{"formula": "GeSi2N4(0 1 0) surface", "sg": "No. 11", "case": "4.5 Å thick film", "xc": "LDA", "remark": "doubtful: it includes the strain energy of another functional's geometry", "γ_surf [J m⁻²]": 2.98}
{"formula": "B20 CrSi(0 0 1) surface", "case": "11.4 Å thick film", "xc": "LDA", "remark": "doubtful", "γ_surf [J m⁻²]": 2.56}